LDA predicts that the (10-10) surface plane of SrPtZn [No. 189] (18.8 Å film) has a computed band gap Eg of 0.00 eV.